DFT results

hexagonal Ag-Sn compound Ag3Sn (space group P6_3/mmc), start: r²SCAN by G₀W₀@r2SCAN -> G0W0 quasiparticle lifetime of electrons 2 eV above the Fermi level 16.9 fs, G0W0 electron inelastic scattering length at 2 eV 17.4 nm, hot-hole lifetime at 2 eV (G0W0) 10.1 fs, inelastic mean free path (IMFP) of 2 eV holes from G₀W₀ 7.5 nm, G0W0 electron inelastic scattering length at 5 eV 3.5 nm
AgZn2Al (space group Pmm2) by G₀W₀@r2SCAN -> G0W0 quasiparticle lifetime of electrons 2 eV above the Fermi level 13.9 fs, G0W0 electron inelastic scattering length at 2 eV 19.7 nm, G0W0 electron inelastic scattering length at 5 eV 3.9 nm, hot-hole lifetime at 2 eV (G0W0) 14.5 fs, inelastic mean free path (IMFP) of 2 eV holes from G₀W₀ 16.9 nm
LiAu5Si (space group P4/mmm) by G₀W₀@r2SCAN -> G0W0 quasiparticle lifetime of electrons 2 eV above the Fermi level 14.4 fs, G0W0 electron inelastic scattering length at 2 eV 15.8 nm, G0W0 electron inelastic scattering length at 5 eV 3.0 nm, hot-hole lifetime at 2 eV (G0W0) 14.4 fs, inelastic mean free path (IMFP) of 2 eV holes from G₀W₀ 10.9 nm
hexagonal MoON (space group P-6m2) by G₀W₀@r2SCAN -> G0W0 quasiparticle lifetime of electrons 2 eV above the Fermi level 4.6 fs, G0W0 electron inelastic scattering length at 2 eV 2.4 nm, G0W0 electron inelastic scattering length at 5 eV 1.0 nm, hot-hole lifetime at 2 eV (G0W0) 12.2 fs, inelastic mean free path (IMFP) of 2 eV holes from G₀W₀ 5.4 nm
Pd4SnAs (space group Pnma) by G₀W₀@r2SCAN -> G0W0 quasiparticle lifetime of electrons 2 eV above the Fermi level 8.9 fs, G0W0 electron inelastic scattering length at 2 eV 4.4 nm, G0W0 electron inelastic scattering length at 5 eV 1.7 nm, hot-hole lifetime at 2 eV (G0W0) 14.6 fs, inelastic mean free path (IMFP) of 2 eV holes from G₀W₀ 1.7 nm
D022-Ga3Ti (space group I4/mmm) by G₀W₀@r2SCAN -> G0W0 quasiparticle lifetime of electrons 2 eV above the Fermi level 8.1 fs, G0W0 electron inelastic scattering length at 2 eV 2.6 nm, G0W0 electron inelastic scattering length at 5 eV 1.4 nm, hot-hole lifetime at 2 eV (G0W0) 7.3 fs, inelastic mean free path (IMFP) of 2 eV holes from G₀W₀ 6.0 nm
YTiSi (space group P4/nmm), start: r²SCAN by G₀W₀@r2SCAN -> G0W0 quasiparticle lifetime of electrons 2 eV above the Fermi level 4.5 fs, G0W0 electron inelastic scattering length at 2 eV 1.2 nm, hot-hole lifetime at 2 eV (G0W0) 4.2 fs, inelastic mean free path (IMFP) of 2 eV holes from G₀W₀ 0.9 nm, G0W0 electron inelastic scattering length at 5 eV 0.4 nm
GaZr2C MAX phase by G₀W₀@r2SCAN -> G0W0 quasiparticle lifetime of electrons 2 eV above the Fermi level 8.6 fs, G0W0 electron inelastic scattering length at 2 eV 5.1 nm, G0W0 electron inelastic scattering length at 5 eV 0.9 nm, hot-hole lifetime at 2 eV (G0W0) 6.4 fs, inelastic mean free path (IMFP) of 2 eV holes from G₀W₀ 2.0 nm
rhombohedral Sn3As4 (tin arsenide) (space group R-3m), start: r²SCAN by G₀W₀@r2SCAN -> G0W0 quasiparticle lifetime of electrons 2 eV above the Fermi level 11.0 fs, G0W0 electron inelastic scattering length at 2 eV 10.5 nm, hot-hole lifetime at 2 eV (G0W0) 11.8 fs, inelastic mean free path (IMFP) of 2 eV holes from G₀W₀ 9.7 nm, G0W0 electron inelastic scattering length at 5 eV 2.4 nm